Computed values

Task: estimate the DFT (r2SCAN) result for Be5Te3Se2 (space group C2).
Answer: volumetric mass density 4.76 g/cm3, energy relative to competing phases 27 meV/atom and cohesive energy (E_coh) 3.71 eV per atom